First-principles data

Formula, Symmetry, Functional, Formation energy [eV/atom]
AlTi5Sb2, #140, r2SCAN, -0.57